Computed values

crystal & method & remark & ASR (area-specific resistance) [fΩ m²] & average reflection probability R [%] & Landauer conductance per unit area [×10¹⁵ S/m²] \\
\hline
Σ27 (115)[1-10] symmetric tilt grain boundary in fluorite CoSi2 & PBEsol + Landauer transport & the same calculation in r2SCAN missed its lab check on pure metals' clean boundaries & 1.32 & 51.5 & 0.3900 \\
Σ25 (430)[001] symmetric tilt grain boundary in CsCl-type RhAl & LAK + Landauer transport & the same calculation in r2SCAN missed its lab check on pure metals' clean boundaries & 2.11 & 46.1 & 0.2186 \\